Calculated properties

Crystal; Space group; System; Theory; Remark; Work function [eV]
(110) Y4AgIn surface; P4/mmm; 7.5 Å thick; DFT-LDA; -; 2.8
LaRh2CoGa4; R-3m; (11-20) surface, 10.4 Å film; r²SCAN; -; 4.1
Sc2BiO2; I4/mmm; (101) surface, 7.0 Å film; DFT-LDA; doubtful: the k-mesh, or the interpolation on it, may be too coarse; 3.3
(010) HfZr3N2 surface; Amm2; 15.2 Å thick; HSEsol; -; 3.4
(001) CaPd4P2 surface; P4_2/mnm; 5.5 Å thick; r2SCAN+D3(BJ); -; 4.0
(0001) Au2Bi3 surface; P6_3/mmc; 20.0 Å thick; DFT-LDA; -; 4.3
(100) K2PtAs2 surface; Cmcm; 9.5 Å thick; GGA-PBEsol; -; 2.9
(100) SnTe5 surface; P2/m; 11.0 Å thick; r2SCAN+D3(BJ)-ATM; -; 5.3
(100) Pt5Cu4 surface; I4/mmm; 8.1 Å thick; DFT-LDA; -; 5.2
(001) Pd2Au surface; C2/c; 9.2 Å thick; r²SCAN; -; 5.3
(11-20) Ba2Rh2Zn surface; R-3m; 8.9 Å thick; GAM; -; 2.5
(001) MnP-type FeAs surface; -; 5.9 Å thick; HSEsol; "not the ground state; doubtful"; 5.0
(11-20) PtAu2 surface; P-3m1; 7.1 Å thick; GGA-PBEsol; -; 5.2
(110) TiCrIrZn surface; F-43m; 8.5 Å thick; GGA-PBEsol; -; 4.7
(11-20) ZrNb3N4 surface; P-6m2; 7.5 Å thick; GGA-PBEsol; -; 3.9
(100) SrMg2Ir2 surface; I4/mmm; 10.9 Å thick; HSE; -; 3.8
(10-11) Pd3S2 surface; R32; 13.1 Å thick; TM; -; 4.8
(001) Ti2Ta2Zn surface; Fmmm; 11.0 Å thick; SOGGA; -; 4.9
Hf4AuGeN2; P-6m2; (11-20) surface, 8.0 Å film; N12; -; 3.2
(11-20) YPt2Al surface; R-3m; 6.5 Å thick; r²SCAN; -; 4.1
(110) Fr2Ni3Te4 surface; Fmmm; 11.4 Å thick; GGA-PBEsol; -; 3.2
Pt5Al; P4/mmm; (110) surface, 7.9 Å film; r2SCAN+SOC; -; 5.3
(110) L10 TaIr surface; -; 6.0 Å thick; mBEEF; -; 4.9
(001) SrPd4Bi2 surface; P4_2/mnm; 10.9 Å thick; GGA-PBEsol; -; 3.9
(10-10) Hf2ZrMo3N6 surface; P-62m; 4.4 Å thick; vdW-DF-C09; -; 3.7
(11-20) AuCrTe2 surface; R-3m; 5.9 Å thick; HSE12s; doubtful: this k-mesh is coarse for a metal; 5.3
(110) Nb5Ir4Pd surface; P4/mmm; 4.0 Å thick; DFT-LDA; -; 4.1
(101) Ag2In surface; I4_1/amd; 8.2 Å thick; HSE; -; 4.2
BaPt4Si4; I4/m; (100) surface, 12.7 Å film; HSE; -; 4.1
(010) Sc3AsTe surface; P2_1/m; 5.9 Å thick; GGA-PBEsol; -; 3.4
(100) CaScTiPt2 surface; I-4m2; 10.9 Å thick; DFT-LDA; -; 3.7
(11-20) CaLaPt4In2 surface; P-6m2; 4.6 Å thick; HISS; -; 3.6